r2SCAN+rVV10 gives the ligand transfer F* + AlCl(CH3)2 → Cl* + AlF(CH3)2, which hands Cl to a top Sc atom (originally bonded to 6 F) on ScF3(100) surface at a six-coordinate site (1.62 nm² cell) (remark: this method missed its lab check on barriers; a higher saddle may lie on the way; a lower path may exist) an activation barrier (from the adsorbed state) of 0.48 eV, a transition-state energy (relative to the separated reactants) of -1.88 eV, a reverse barrier (from the adsorbed products) of 0.85 eV and an overall barrier (largest rise from any state to a later one, desorption included) of 2.56 eV.